Q: What does r2SCAN give for Sn2SiGe5C2 in Cm (+1% biaxial strain in the (001) plane)?
A: The average volume per atom is 19.9 A^3/atom.

Task: estimate the HSE06+D3(BJ) result for C2H2N2S in Pnma (at 8 GPa) (remark: without LO-TO splitting).
Answer: ω_max(Γ) 3608 cm^-1

Task: estimate the PBEsol result for Cs3RbBr4 in Im-3m.
Answer: m_e* 0.33 m_0

Q: What does PBEsol give for Ag2HfS2Se in C2/m (+2% uniaxial strain along [010])?
A: The average volume per atom is 21.8 A^3/atom.

Task: estimate the PBEsol result for CuAl2S3I in Cm.
Answer: average volume per atom 21.7 A^3/atom

Task: estimate the PBEsol result for Mg3CrO6 in R3 (remark: doubtful).
Answer: mean clamped-ion dielectric constant 8.453 and directionally averaged long-wavelength refractive index 2.907

Q: What does LDA give for δ′-NbN in P6_3/mmc (at 1.5 GPa, started as NiAs type) (remark: doubtful: it includes the strain energy of another functional's geometry)?
A: The enthalpy relative to the P63/mmc phase is -39.23 meV atom⁻¹.

Task: estimate the MS-PBEl result for Zr3S4Te2 in P-3m1.
Answer: density of states within about 0.2 eV of the Fermi energy 0.237 states/eV per atom

Task: estimate the HSE06 result for LaLi3Al2 in P6/mmm.
Answer: average volume per atom 21.1 A^3/atom

Q: What does PBEsol give for La2FeRhGe4 in Amm2 (+1.5% biaxial strain in the (010) plane)?
A: The elastic strain energy is 4.587 meV atom⁻¹ and the mean in-plane normal stress in the tension-positive convention is 2.608 GPa.

Task: estimate the r2SCAN+rVV10 result for Fe2Ga2O5 in P-3m1.
Answer: average volume per atom 10.8 A^3/atom

Task: estimate the AM05+U result for FeZnSn2O6 in R3.
Answer: net magnetic moment μ 0.41 μ_B/atom

Q: What does MS2 give for Ga3AlP2As2 in Fmm2 (+1.5% biaxial strain in the (100) plane)?
A: The average volume per atom is 22.2 A^3/atom.

Q: What does PBEsol+DMFT give for HfVCoSi2 in I-4m2?
A: The highest long-lived on-site d-electron moment in the paramagnetic (PM) phase is 1.604 μB, the largest instantaneous d-shell moment m_inst is 2.431 μB and the quasiparticle mass renormalization is 2.031.

Q: What does SevenNet-0 (machine-learned potential) give for L21 MnIr2Si?
A: The softest optical mode frequency at q = 0 (negative if unstable) is 57.49 cm^-1.

Task: estimate the r2SCAN result for BaCu2O3 in Cmmm.
Answer: density of states within about 0.2 eV of the Fermi energy 0.291 states/eV per atom